DFT results

GW (G0W0 from r²SCAN) gives 1T-ZrS2 (P-3m1) a calculated bandgap of 1.94 eV. Measurements on ZrS2 (P-3m1) find a band gap of 1.7 eV. HSE06 gives K2Dy4Cu4S9 (C2/m) (remark: 4f levels left out) a calculated bandgap of 1.78 eV. HSE06 predicts that chalcopyrite CdGeP2 (I-42d) has a calculated bandgap of 1.75 eV. When CdGeP2 (I-42d) is measured, the band gap is 1.8 eV. HSE06 predicts that PtUO4 (Immm) has a calculated bandgap of 1.72 eV. HSE06 gives NaLiBe2F6 (C2/c) a calculated bandgap of 10.18 eV. HSE06 predicts that Ca3BiBr3 (Pm-3m) has a calculated bandgap of 2.40 eV. HSE06 gives Ga$_2$I$_8$Mg (C2/m, #12) a calculated bandgap of 2.78 eV. an optimally tuned hybrid with spin-orbit coupling predicts that CsInSBr2 (Cmce) has a calculated bandgap of 4.72 eV.